Simulation summary

CoPd2Te4 [C2/m] by r2SCAN meta-GGA -> elastic constant (C46) 2.4 GPa
C16H8Cl2Cu2N4O2 [P-1, triclinic] by r2SCAN+rVV10 shifted to the HSE06 gap -> refractive index at 589 nm 1.73
La2Ni3RuAs4 [P-4m2, tetragonal] by r2SCAN meta-GGA -> Curie temperature 102 K, magnon bandwidth 460 meV
AcSF [P4/nmm], Ce on Ac's site, in the growth that favours it most by r2SCAN with HSE06 band edges -> formation energy with Fermi level at valence band top (charge 0) 0.15 eV
Tl3Ac2NpS6 [C2/m, monoclinic] by r2SCAN+rVV10 shifted to the HSE06 gap -> calculated onset above band gap 0.07 eV, efficiency of an ideal solar cell 0.5 μm thick by direct absorption 10.0 %
VTe2 [P63/mmc, hexagonal] by r2SCAN+rVV10 -> net spin moment (with spin-orbit coupling) 0.08 μB per formula unit
NiRh4Al3 [P4/mmm] by r2SCAN meta-GGA -> electrons per atom (filled shells, Ni 3d) 8.6, band centre from the Fermi level (filled shells, Ni 3d) -2.46 eV, electrons per atom (filled shells, Rh 4d) 8.5, band centre from the Fermi level (filled shells, Rh 4d) -3.05 eV, electrons per atom (filled shells, Al 3p) 2.1, band centre from the Fermi level (filled shells, Al 3p) -4.33 eV
Ti2Co2Ir2ZnIn [P-4m2] by r2SCAN meta-GGA -> quadrupole coupling size (Ir) 16.3 MHz, highest NQR line (Ir) 9.00 MHz
CoZnGa [Pmmm, orthorhombic] by r2SCAN meta-GGA (remark: The state that began with all its spins parallel has lost its moments, and lies 36 meV per spin above this order in r2SCAN, which is far less than parallel spins do in the model. So its spins don't follow the model, and none of these values can be relied on) -> fastest magnon speed 310 km/s
MoSe2 on BiClTe by r2SCAN+rVV10 -> interface dipole 0.017 eV
Cd8Te7Se [F-43m, cubic], manganese incorporated on the cadmium sublattice, site 16e, (x, y, z) = (0.13, 0.13, 0.13), μ limit with the lowest defect E_form by r2SCAN+rVV10 with HSE06 band edges -> formation energy with Fermi level at valence band top (charge 0) 0.35 eV
2H-MoS2 [P63/mmc, hexagonal], boron incorporated on the molybdenum sublattice by DD-RSH-CAM (remark: further charges may be stable) -> transition level above valence band (0/-1) 0.35 eV, transition level below conduction band (0/-1) 0.99 eV